With PET-OMat-S (machine-learned potential), we obtain for Ba₃Ag₃AuIn₂ (space group Cm) (-1% (100) biaxial strain) a ΔE vs. the undeformed cell of 1.098 meV/atom and a mean in-plane stress σ_∥ (positive = tensile) of -0.556 GPa.
Calculations on HgZn3S4 (space group P3m1) (+1% biaxial strain in the (0001) plane) with CHGNet 0.3.0 (machine-learned potential) yield a ΔE vs. the undeformed cell of 1.203 meV/atom and a mean in-plane stress σ_∥ (positive = tensile) of 0.882 GPa.
With Stillinger-Weber (force field), we obtain for wurtzite ZnSe (space group P63mc) (+1.5% uniaxial strain along [11-20]) a ΔE vs. the undeformed cell of 1.231 meV/atom and a uniaxial stress (tension positive) of 1.213 GPa.
Calculations on chalcopyrite CdGeAs₂ (-3.6% (100) biaxial strain) with PET-OMat-S (machine-learned potential) yield a ΔE vs. the undeformed cell of 16.81 meV/atom and a mean in-plane stress σ_∥ (positive = tensile) of -2.941 GPa.